DFT results

[r²SCAN] Ga2FeSe4 in P-42m: net spin moment = 0.0 μB per atom
[HSE06] Be4ZnS5 in R3m: net spin moment = 0.0 μB per atom